Formula, Case, Functional, Remark, Bond dissociation energy at 0 K [eV]
dissociation of Si₃H₈ into SiH(SiH₃)₂ and H in the gas phase, -, CCSD(T)//ωB97X-D3(BJ), not checked against measurements, 3.67
the gas-phase dissociation In(C5Me5)Me → InMe + C5Me5, -, B2GP-PLYP-D3(BJ)//ωB97X-D3(BJ), not checked against measurements, 1.12
gas-phase dissociation GeMe3 → GeMe2 + CH3, -, ωB97M-V//ωB97X-D3(BJ), not checked against measurements; a structure keeps a stray imaginary mode, 2.01
gas-phase dissociation iPr-amd → CH3CNCH(CH3)2 + NiPr, "parent molecule: the neutral radical of the N,N'-diisopropylacetamidinato ligand", PBE0-D3(BJ)//ωB97X-D3(BJ), not checked against measurements, 3.47
dissociation of HfCl₃(NH₃) into HfCl₂(NH₃) and Cl in the gas phase, -, B2GP-PLYP-D3(BJ)//ωB97X-D3(BJ), not checked against measurements, 5.40
gas-phase dissociation iPrNH2 → iPr + NH2, parent molecule: isopropylamine, CCSD(T)//ωB97X-D3(BJ), not checked against measurements, 3.60
SbCl₂ + SH dissociation channel of the isolated SbCl₂(SH) molecule, -, ωB97M-V//ωB97X-D3(BJ), not checked against measurements, 2.55
the gas-phase dissociation AlH2(NCO) → AlH(NCO) + H, -, B2GP-PLYP-D3(BJ)//ωB97X-D3(BJ), not checked against measurements, 3.52